Within BEEF-vdW, W2CuAl (Pmmm) is found to have a heat of formation of 0.19 eV atom⁻¹. Within LDA, KNaLiAlH6 (F-43m) is found to have a harmonic mean of the directional hole effective masses of 0.558 m0. Within PBEsol, Y2CN2O2 (P6_3/mmc) (uniaxially strained by +1.5% along [0001]) is found to have a strain energy of 1.802 meV atom⁻¹ and a stress along the uniaxial loading direction (positive for tension) of 2.826 GPa. MgHfO3 (R3c) was studied in SevenNet-l3i5 (machine-learned potential), where its average volume per atom equals 11.6 Å^3/atom. chalcopyrite CdGeAs2 (I-42d) was studied in LDA, where its heat of formation equals -0.06 eV atom⁻¹. In experiments on it, the formation enthalpy is -64.8 kJ/mol. Mg2TiO4 (C2/m) was studied in PBEsol, where its Debye temperature from elastic constants equals 585.7 K. Within r²SCAN, TiSiC2 (Pmn21) is found to have a heat of formation of -0.25 eV atom⁻¹. Within r²SCAN, Ca3Al2O6 (I4/mmm) (at 6 GPa) (remark: without LO-TO splitting) is found to have a highest-frequency Γ mode without LO–TO splitting of 802 cm^-1. Al2RuCu (Fm-3m) was studied in r²SCAN, where its average volume per atom equals 13.1 Å^3/atom. Hf2V3NbN6 (P-6m2) was studied in r²SCAN+rVV10 (remark: doubtful: it includes the strain energy of another functional's geometry), where its heat of formation equals -1.43 eV atom⁻¹. Ca3PtAl3Sn2 (P-62m) was studied in r²SCAN, where its 300 K lattice-scattering resistivity in the basal plane equals 25.77 uOhm cm, its phonon-limited resistivity along the c axis at 300 K equals 31.10 uOhm cm, its electron-phonon coupling strength λ equals 0.260 and its conduction-electron mean free path at 300 K equals 11.32 nm. CoCuSn2 (P-3m1) was studied in HSE03+SOC, where its calculated Eg equals 0.00 eV. Within MACE-MPA-0 (machine-learned potential), CoNiCu (P3m1) is found to have an average volume per atom of 11.3 Å^3/atom. TaMo2C (P63/mmc) was studied in optB88-vdW, where its density of electronic states g(E) within roughly 0.2 eV on either side of the Fermi level equals 0.769 states/eV per atom. Within BEEF-vdW, Sr2PdSn3 (Cm) is found to have an average volume per atom of 28.9 Å^3/atom. CuLu3Sb2Te2 (P-4m2) was studied in PBEsol, where its heat of formation equals -0.49 eV atom⁻¹.